When Ca2 Na1 O1 Sb1 (P4/mmm) is calculated with PET-OMAD-S+D3(BJ) (machine-learned potential), the elastic constant C44 is 48.29 GPa, the Poisson's ratio (Voigt–Reuss–Hill average) is 0.181, the polycrystalline longitudinal sound velocity is 5.568 km s⁻¹, the transverse elastic wave velocity in the polycrystal is 3.476 km s⁻¹ and the Debye temperature ΘD from the average sound velocity is 422.1 K.
We ran PBEsol+D3(BJ) on As1 Mg2 P3 Sn2 (C2) (+1.5% biaxial strain in the (001) plane) and found that its energy relative to the unstrained structure is 3.045 meV atom⁻¹ and its direction-averaged in-plane stress σip (positive for tension) is 1.308 GPa.
When Sn2PbO6 (Cm) is calculated with WC, the formation energy is -1.3 eV per atom.
We ran r2SCAN+SOC on La1 P1 Pt1 (P63/mmc) and found that its volume is 21 Å³ per atom.
When orthorhombic CaCl2 (Pnnm) is calculated with DFT-r2SCAN (remark: without LO-TO splitting), the ω_max(Γ) is 251 1/cm.
We ran HISS on NiBi2 (C2/m) and found that its density of states N(E) averaged over approximately EF ± 0.2 eV is 0.349 states/eV per atom.
We ran DFT-r2SCAN on Al8 Ni1 Zr2 (P4/mmm) and found that its ρab (phonon-limited, 300 K) is 21.29 micro-ohm cm, its phonon-induced electrical resistivity in the c direction at 300 K is 36.34 micro-ohm cm, its electron-phonon coupling constant λ is 0.439 and its average distance an electron travels between collisions at 300 K is 6.748 nm.
When Br1 Cu1 Ga2 S3 (Cm) is calculated with PBEsol+U, the volume is 21 Å³ per atom.